Computed values

formula & symmetry & case & method & δ$_{IS}$ (Sn, rel. to CaSnO$_{3}$ or SnO$_{2}$) [mm/s] & QS(Sn) [mm/s] & V$_{zz}$(Sn) [×10²¹ V/m²] & tin electric field gradient (EFG) asymmetry parameter \\
\hline
NaMnSn2Cl8 & P2/m & 119Sn Mössbauer spectrum & r²SCAN+rVV10 & 3.75 & -0.31 & 3.40 & 0.72 \\
RbLaSnSe3 & P21/m & 119Sn Mössbauer spectrum & r²SCAN+rVV10 & 2.86 & 0.95 & -11.4 & 0.11 \\
YPt3Sn & I4mm & 119Sn Mössbauer spectrum & r²SCAN & 1.61 & 1.35 & -16.2 & 0.00 \\
rhombohedral Fe$_{5}$Sn(PO$_{4}$)$_{6}$ & R3, No. 146 & 119Sn Mössbauer parameters & r²SCAN & -0.24 & -0.22 & 2.58 & 0.17 \\
Sn(AsO4)F & Pnma & 119Sn Mössbauer spectrum & r²SCAN & -0.16 & -1.57 & 18.9 & 0.21 \\
monoclinic Ag$_{2}$SnAsTe$_{4}$ & P2/m, No. 10 & 119Sn Mössbauer parameters & r²SCAN+rVV10 & 2.71 & -0.07 & 0.72 & 0.87 \\
hexagonal Hf$_{4}$GaSnN$_{2}$ & P$\bar{6}$m2, No. 187 & 119Sn Mössbauer parameters & r²SCAN & 1.93 & 1.95 & -23.6 & 0.00 \\
hexagonal SrZnSn & P6$_{3}$/mmc, No. 194 & 119Sn Mössbauer parameters & r²SCAN & 1.75 & 0.38 & -4.53 & 0.00 \\
Sc6MnSn2 & P-62m & 119Sn Mössbauer spectrum & r²SCAN & 1.78 & -0.72 & 8.63 & 0.00 \\
tetragonal CrSnF$_{4}$ & I4$_{1}$md, No. 109 & 119Sn Mössbauer parameters & r²SCAN & 4.31 & 0.59 & 6.21 & 1 \\
monoclinic SnBF$_{4}$ & P2$_{1}$/c, No. 14 & 119Sn Mössbauer parameters & r²SCAN & 3.27 & -3.59 & 39.7 & 0.76 \\
hexagonal Fe$_{3}$GaSn$_{2}$ & P6/mmm, No. 191 & 119Sn Mössbauer parameters & r²SCAN & 1.69 & 1.78 & -21.5 & 0.00 \\
rhombohedral YMgNi$_{4}$Sn$_{2}$ & R$\bar{3}$m, No. 166 & 119Sn Mössbauer parameters & r²SCAN & 1.42 & -0.84 & 10.2 & 0.00 \\
hexagonal Ti$_{4}$SnBiN$_{2}$ & P$\bar{6}$m2, No. 187 & 119Sn Mössbauer parameters & r²SCAN & 2.06 & 2.42 & -29.2 & 0.00 \\
La2Rh5SnB2 & P4/mbm & 119Sn Mössbauer spectrum & r²SCAN & 1.49 & -1.36 & 16.4 & 0.00 \\
SrRuSn4 & I4/mcm & 119Sn Mössbauer spectrum & r²SCAN & 2.21 & -1.28 & 14.8 & 0.48 \\
Li4SnSe4 & Pnma & 119Sn Mössbauer spectrum & r²SCAN & 1.49 & -0.36 & 4.31 & 0.07 \\
monoclinic Ba$_{2}$ZnSn & P2$_{1}$/m, No. 11 & 119Sn Mössbauer parameters & r²SCAN & 1.95 & 0.53 & -5.84 & 0.76 \\
YAu4Sn & P6/mmm & 119Sn Mössbauer spectrum & r²SCAN & 2.46 & 1.79 & -21.5 & 0.00 \\
orthorhombic BaNiSn & Pnma, No. 62 & 119Sn Mössbauer parameters & r²SCAN & 1.92 & 1.34 & -14.1 & 0.96 \\
orthorhombic La$_{12}$Co$_{5}$Sn & Immm, No. 71 & 119Sn Mössbauer parameters & r²SCAN & 1.86 & -0.36 & 4.16 & 0.49 \\
tetragonal MgIr$_{4}$Zn$_{2}$Sn & P4/mmm, No. 123 & 119Sn Mössbauer parameters & r²SCAN & 1.04 & -0.13 & 1.54 & 0.00 \\
Cu2BeSnSe4 & I-4 & 119Sn Mössbauer spectrum & r²SCAN & 1.89 & 0.16 & -1.89 & 0.00 \\
YSc2Sn & Cmcm & 119Sn Mössbauer spectrum & r²SCAN & 1.71 & -0.07 & 0.78 & 0.55 \\